Computed values

We ran CCSD(T)//ωB97X-D3(BJ) on the gas-phase dissociative ionization e⁻ + SbMe2(NCO) → SbMe2⁺ + NCO + 2 e⁻ (remark: not checked against measurements) and found that its thermochemical threshold E_th(0 K) is 11.05 eV. When SrCa₂In₂Ge (space group Cmcm, No. 63) (r2SCAN structure, axes a < b < c) is calculated with HSE06 hybrid DFT, the average carrier speed at the Fermi level is 6.26 ×10⁵ m/s. We ran r2SCAN+rVV10 on the etch step *HfF4 + *O + HF(g) + HF(g) → *HfF4-F + *O-H + HF(g) (HF splitting its H-F bond over HfF4 and O, with a second HF as the proton's relay) on non-crystalline HfO₂ with 6.7 F atoms per square nanometre (at a site where one Hf atom starts bonded to O at 1.96, O at 2.03, O at 2.03, F at 2.16, F at 2.18, F at 2.25, F at 2.43 Å, 1.19 nm² cell) (remark: not checked against measurements; one patch of a glass that a learned potential made; one site of one small amorphous model; the surface is metastable, as it has a lower form) and found that its pre-reaction coadsorption energy of both molecules, negative when bound is -1.83 eV. When the reaction Si2H6(g) + H* → SiH3* + SiH4(g) (exchange with a surface group; the molecule's Si atom gives one of its own H atoms to the leaving group, and takes the surface's) at a surface Ge atom on H-covered Ge(111) (1.25 nm² cell) is calculated with transition-state theory on ωB97M-V//r2SCAN+rVV10 (remark: not checked against measurements; a higher saddle may lie on the way), the log10 of the rate in s⁻¹ per unoccupied site for gas-phase reactant at 1 Torr crossing the barrier at 300 °C is -10.1, the log10 of the rate in s⁻¹ per unoccupied site for gas-phase reactant at 1 Torr crossing the barrier at 400 °C is -8.2, the log10 of the rate in s⁻¹ per unoccupied site for gas-phase reactant at 1 Torr crossing the barrier at 500 °C is -6.7, the log10(k/s⁻¹) from the adsorbed state at 300 °C is -2.4, the log10(k/s⁻¹) from the adsorbed state at 400 °C is -0.3 and the log10(k/s⁻¹) from the adsorbed state at 500 °C is 1.3. We ran r2SCAN ΔSCF on substitutional zinc on the zirconium site (ZnZr) in monoclinic zirconia (charge -2, atom: O with 2 Zr at 1.99 to 2.01 Å and 1 Zn at 2.20 Å, 2.2 Å from the defect) (remark: such values missed their lab check) and found that its O 1s BE shift referenced to the same crystallographic site in the pristine host is -0.77 eV, its O 1s binding energy minus its site-averaged value in the defect-free lattice is -0.99 eV, its initial-state component of the oxygen 1s XPS chemical shift, referenced to the same crystallographic site in the defect-free host is -0.70 eV and its core-hole screening component of the oxygen 1s XPS chemical shift vs. the same crystallographic site in the defect-free crystal is -0.07 eV. When Mo((CH3)3CN)2(N(CH3)2)(NH3) adsorbed on Mo/N-terminated β-Mo2N(001) is calculated with r2SCAN+rVV10//rev-vdW-DF2 (remark: the same calculation in rev-vdW-DF2 missed its lab check; the program warned about an electronic state; some starts fell apart, so it may be short-lived), the formation energy relative to Mo(s), CH₄(g), NH₃(g) and H₂(g) is 4.05 eV. We ran RPBE//rev-vdW-DF2 on the reaction COOH* → CO* + OH* on Rh(211) (remark: not checked against measurements) and found that its surface reaction energy ΔE, each adsorbate in its own cell is -0.92 eV. When HF adsorbed on F-terminated Si(100)-(2×1) with one F per dimer atom (coverage 0.85 per nm², intact) is calculated with RPA@PBEsol//r2SCAN+rVV10 (remark: not checked against measurements), the adsorption energy E_ads (negative = exothermic) is -0.27 eV. When the elementary step *Al(N(CH₃)₂)Cl → *Al(N(CH₃)₂) + *Cl on the Al termination of γ-TiAl(110) is calculated with RPBE//rev-vdW-DF2 (remark: this method puts whole depositions too far uphill), the surface reaction energy ΔE, each adsorbate in its own cell is 0.84 eV. When the reaction Cu(acac)2* → Cu(CH3C(O)CHC(CH2)O)(acac)* + H* on Al-terminated θ-CuAl2(001) precovered with 5.5 C2H5 per nm² (1.83 nm² cell, acac: acetylacetonate) is calculated with rev-vdW-DF2 (remark: this method missed its lab check on clean surfaces' barriers; the surface itself rearranges; the layer rearranges into a higher form than its reference, and a lower one may exist), the E_TS − E(gas-phase reactant) is 0.32 eV. We ran ωB97X-D3(BJ) on gaseous HfCp2(OH)⁺ (singlet, cation of: bis(cyclopentadienyl)(hydroxo)hafnium) and found that its Hirshfeld charge on Hf is 0.78 e, its Hirshfeld charge per Cp ligand is 0.19 e and its total Hirshfeld charge on the hydroxido ligand is -0.16 e. We ran GGA-PBEsol on charge-compensated Ga-doped tetragonal Hf₀.₅Zr₀.₅O₂ (P42/nmc) with Ga on 6.25% of cation sites and vacancies on 1.56% of O sites (clamped to the polar phase's (001) plane at -3% biaxial strain, in its own lowest orientation, one quasi-random Hf15Zr15Ga2O63 cell) (remark: not checked against measurements) and found that its orientationally averaged ε_∞ is 5.29. We ran r2SCAN with HSE06 band edges on Y on B's site in BN (space group F-43m) (with the pure elements as reservoirs) (remark: not converged with the cell's size; not checked against measurements) and found that its defect formation energy E^f for a mid-gap Fermi level is 9.84 eV and its ground-state defect charge for E_F − E_V = E_g/2 is 0.00 e. When CH3NC(CH3)NCH2 adsorbed on Ru(10-15) is calculated with detailed balance with unit sticking on rev-vdW-DF2 (remark: this method missed its lab check on binding energies), the log10 k_des(200 °C) in s⁻¹ is -20.5, the log10 k_des(300 °C) in s⁻¹ is -13.6 and the log10 k_des(400 °C) in s⁻¹ is -8.9. When the reaction Si2H6* → 2 SiH3* on Si-terminated tetragonal MoSi2(112) precovered with 7.3 O per nm² (1.24 nm² cell) is calculated with harmonic transition-state theory on RPBE//rev-vdW-DF2 (remark: the surface itself rearranges; the layer rearranges into a lower form than its reference; the layer has a lower arrangement that the search missed; counts from the reactant's rearranged layer; may include a further rebuilding of the surface; DFT didn't follow the whole path), the log10(k_rev/s⁻¹) at 300 °C, per site at unit coverages is -8.4. When gaseous MoBr2(CO)3 (name: dibromotricarbonylmolybdenum) is calculated with ωB97X-D3(BJ) (remark: a ground state's spin is unsure), the zero-point energy is 0.739 eV. When hexagonal tantalum diboride (r2SCAN structure) is calculated with r2SCAN + spin-orbit coupling + Boltzmann transport with a constant mean free path (remark: the same calculation in r2SCAN missed its lab check), the normal Hall coefficient at 295 K (low field along a, negative for n-type conduction) is -1.31 ×10⁻¹⁰ m³/C, the ordinary part of the weak-field Hall coefficient at 295 K for H//c (R_H < 0 if electron-like) is -0.913 ×10⁻¹⁰ m³/C and the ordinary ⟨R_H⟩ (295 K, B → 0, orientation average) is -1.18 ×10⁻¹⁰ m³/C. We ran r2SCAN+rVV10 on the reaction [C2H3O2]* + HfCl4 → Cl* + [C2H3O2]HfCl3* at a full inhibitor layer of acetic acid (bound by AcOH → C2H3O2* + ½ H2; 6.7 per nm²) on bare Cu(111) (1.48 nm² cell) and found that its net Bader charge of the reacting Cu atom at the TS is 0.17 e, its net Bader charge of the reacting O atom at the TS is -1.24 e, its net Bader charge of the reacting Hf atom at the TS is 2.52 e and its net Bader charge of the reacting Cl atom at the TS is -0.65 e. When thermal ALD of WSi₂ on the Si-terminated (112) face of WSi₂ in its tetragonal structure (WCl₅ pulse then Si₂H₆ pulse) (doses: 10 Pa for 2 s then 100 Pa for 10 s, with 5 s purges) is calculated with a mean-field microkinetic model on r2SCAN+rVV10//rev-vdW-DF2 (worse than guessing on published processes) (remark: this model missed its lab check; some by-products' volatility is assumed; saturation is unsure, as dense layers rebuild the surface; no growth of WSi2; that may be false, as this functional puts deposition too far uphill), the net growth per cycle of silicon at a deposition temperature of 200 °C is 0.00 atoms/nm² and the net growth per cycle of tungsten at a deposition temperature of 200 °C is 0.00 atoms/nm². When the reaction BCl3(g) + H* → BCl2* + HCl(g) (exchange with a surface group; the two bonds swap partners) at a surface Ge atom next to Ge on H-covered Si(001)-2×1 (2.36 nm² cell) is calculated with transition-state theory on ωB97M-V//r2SCAN+rVV10 with a CCSD(T) cluster correction (remark: not checked against measurements), the log10 of the rate in s⁻¹ per unoccupied site for gas-phase reactant at 1 Torr crossing the barrier at 400 °C is -7.8, the log10 of the rate in s⁻¹ per unoccupied site for gas-phase reactant at 1 Torr crossing the barrier at 600 °C is -5.4, the log10 of the rate in s⁻¹ per unoccupied site for gas-phase reactant at 1 Torr crossing the barrier at 800 °C is -3.8, the log10 of the rate in s⁻¹ per unoccupied site for gas-phase reactant at 1 Torr crossing the barrier at 1000 °C is -2.7, the log10(k/s⁻¹) from the adsorbed state at 400 °C is 0.6 and the log10(k/s⁻¹) from the adsorbed state at 600 °C is 3.3. We ran ωB97M-V/SMD//B3LYP-D4 on GeH(SiH₃)₂-H in aqueous solution (before any attack on the bond shown by the dash) and found that its Wiberg bond order between the central Ge and the leaving H is 0.97, its q_IAO(central Ge) is 0.05 e, its IAO charge on the leaving H is -0.07 e, its highest occupied molecular orbital (HOMO) energy is -9.633 eV and its energy of the lowest unoccupied molecular orbital (which may be diffuse) is 1.108 eV. We ran scalar-relativistic LDA on the He + Zr system (two neutral atoms in free space) (lowest electronic state found, spin-unrestricted) (remark: unlike r2SCAN's) and found that its number of excess majority-spin electrons at a distance of 0.1 Å is 4, its number of excess majority-spin electrons at a distance of 0.2 Å is 4, its number of excess majority-spin electrons at a distance of 0.25 Å is 4, its number of excess majority-spin electrons at a distance of 0.6 Å is 2, its number of excess majority-spin electrons at a distance of 1.1 Å is 2 and its number of excess majority-spin electrons at a distance of 1.2 Å is 2. We ran r2SCAN+rVV10 on adsorbed TiI₄ on the distorted bare c-TaN(100) surface (coverage 0.65 per nm², intact) (remark: this method missed its lab check; distant slab atoms move, so it may depend on the cell's size; the thin slab distorts; the surface is metastable, as it has a lower form) and found that its adsorption energy E_ads (negative = exothermic) is -5.43 eV. When the gas-phase DEA reaction FeCl₃ + e⁻ → FeCl₂ + Cl⁻ is calculated with r2SCAN-D4//ωB97X-D3(BJ) (remark: not checked against measurements), the thermochemical threshold E_th(0 K) is -0.64 eV. We ran transition-state theory on optB88-vdW//r2SCAN+rVV10 on isopropoxodimethylaluminium adsorbed on a full inhibitor layer of bis(dimethylamino)dimethylsilane (bound by SiMe2(NMe2)2 + H* → SiC4H12N* + C2H7N; 2.1 per nm²) on amorphous SiO₂ with 4.1 OH/nm² (1.45 nm² cell, gas at 10 Pa) (remark: not checked against measurements; one patch of a glass that a learned potential made; the slab has a lower form; with estimated vibrations) and found that its common logarithm of the fraction of sites occupied by the intact molecule at equilibrium at 250 °C, disregarding reactions is -3.1. When the gas-phase dissociative electron attachment e⁻ + PdH(acac) → Pd(acac)⁻ + H (acac: acetylacetonato) is calculated with PBE0-D3(BJ)//ωB97X-D3(BJ) (remark: not checked against measurements), the thermochemical threshold E_th(0 K) is 1.46 eV. We ran ωB97M-V/C-PCM//B3LYP-D4 on the attack of aqueous F⁻, accompanied by NH₄⁺, on SiO₂ (modeled by the Si(OH)₂F-OSi(OH)₃ cluster) with rupture of the Si–O bond (3 further explicit waters, etchant at 1 mol/L, its parts already together, associative path) (remark: this method missed its lab check; the change with temperature is unreliable) and found that its log10 of the per-bond transition state theory rate in s⁻¹ at 80 °C with 1 M preformed etchant complex is 4.2. We ran r2SCAN meta-GGA on a Si DB backed by three N atoms near the interface of Si₃N₄ with the polar faces of Al₀.₂₅Ga₀.₇₅N (1.0 Å into the amorphous Si3N4 from interface 2, the N face, (000-1), of Al0.25Ga0.75N against Si3N4, total charge 0, reaction: among the atoms of Si• + HCl, a step that breaks N-Si and Si-H and forms N-H and Si-Cl) (remark: one path at one site in one model; a more direct path may be much lower; only H's modes are counted; not checked against measurements) and found that its zero-point energy contribution to the forward reaction barrier for hydrogen (¹H) is -0.066 eV, its ZPE correction to the forward barrier (D) is -0.046 eV, its change in reverse barrier height due to zero-point energy, H case is -0.135 eV, its zero-point vibrational energy correction to the reverse activation barrier, deuterium isotope is -0.096 eV, its ZPE correction to ΔE_rxn with ordinary hydrogen (protium) is 0.070 eV and its ZPE correction to the reaction energy (D) is 0.049 eV. When single Cd atom on freestanding h-BN monolayer with a 21.8° tilt grain boundary of pentagon-heptagon (5-7) pairs containing B-B bonds is calculated with rev-vdW-DF2 on r2SCAN+rVV10 geometries (remark: not checked against measurements), the through-sheet diffusion barrier from above, starting at the landing site is 7.52 eV and the through-sheet diffusion barrier from below, starting at the landing site is 7.53 eV. We ran rev-vdW-DF2 on SiMe2(NMe2)2 adsorbed on bare Mo(110) (coverage 0.89 per nm², reacted: split into SiC5H15N2 (on Mo) and CH3 (on Mo), 1 Si-C bond opened) (remark: the same calculation in r2SCAN+rVV10 missed its lab check; other products may be lower) and found that its adsorption energy of the reacted state relative to the gas-phase molecule (negative if exothermic) is -1.91 eV. We ran PBE0-D3(BJ) on the gas-phase reaction ScCl3(C2H4) → ScCl3 + C2H4 and found that its Sc-C bond distance to the departing ligand in the reactant complex is 2.684 angstrom, its total Mayer-Wiberg bond order to the leaving ligand is 0.30, its Bader charge of the leaving ligand in the reactant is 0.07 e and its vertical bond dissociation energy, electronic energy only is 90 kJ/mol. We ran ωB97X-D3(BJ) on gaseous Al(OiPr)2⁻ (singlet, anion of: diisopropoxoaluminium) and found that its zero-point energy is 5.330 eV.